First-principles data

Q: What does DFT (r2SCAN) give for CoFeMnV (F$\bar{4}$3m) (remark: doubtful)?
A: The net magnetic moment μ is 1.2 μ_B/atom.

Task: estimate the PET-MAD-S 1.6 (machine-learned potential) result for Pb$_{2}$Nb (Fddd).
Answer: ΔH$_{f}$ 0.1 eV/atom

Task: estimate the HSEsol result for a neutral O interstitial in Ca3MnNiO6 (R-3c) (44-atom cell) (remark: not the ground state).
Answer: calculated maximum gap around the Fermi energy 3.660 eV, calculated E$_{LUMO}$ − E$_{HOMO}$ 3.660 eV, total spin moment m$_{s}$ of the cell 20 Bohr magnetons and maximum site-projected spin moment 2.695 Bohr magnetons

Task: estimate the r2SCAN+rVV10 result for a neutral Fe vacancy (site 1 of 5) in Fe14AlSi (P4/mmm) (32-atom cell).
Answer: mean density of states in a window of roughly ±0.4 eV centred on E$_{F}$ 0.578 states/eV per atom, spin polarization near E$_{F}$ -36.81 %, total spin moment m$_{s}$ of the cell 68.91 Bohr magnetons and maximum site-projected spin moment 2.810 Bohr magnetons

Q: What does DFT (r2SCAN) give for Co$_{3}$MoSi$_{2}$Ge$_{2}$ (P1)?
A: The calculated band gap is 0.0 eV.

Task: estimate the DFT (r2SCAN) result for the (100) surface of Ti4CoCu3 (I4mm) (10.7 Å film).
Answer: mean density of states in a window of roughly ±0.2 eV centred on E$_{F}$ 0.796 states/eV per atom

Task: estimate the DFT (r2SCAN) result for a (100)-oriented film of RhVAs (ca. 12 Å thick, outermost arsenic exchanged for antimony) (remark: doubtful).
Answer: net magnetic moment μ 0.1 μ_B/atom

Q: What does DFT (r2SCAN) give for a Cu$_{Co}$ center in Co$_{4}$B$_{6}$O$_{13}$ (I$\bar{4}$3m) (1 out of 8) (remark: not the ground state)?
A: The energy of substitution is 1.3 eV.

Q: What does HSE12s give for the Ag$_{8}$Rh(110) surface (I4/mmm) (12.0 Å thick) (remark: doubtful: it includes the strain energy of another functional's geometry)?
A: The surface energy is 0.8 J/m².

Q: What does HSE12s give for Pt$_{2}$Fe (I4/mmm)?
A: The net magnetic moment μ is 1.4 μ_B/atom.

Task: estimate the DFT (r2SCAN) result for an Au$_{Pt}$ center (site 1 of 5) in Zn$_{3}$Pt$_{12}$Nb (P4/mmm) (1 out of 24).
Answer: a 3.935 Å, lattice constant c 15.55 Å, average nearest-neighbor distance at the 12-coordinate dopant site 2.782 Å and change in cell volume per atom 0.457 %

Task: estimate the DFT (r2SCAN) result for Be substituting for Ge in α-GeTe (R3m) (1 in 16).
Answer: energy of substitution -0.1 eV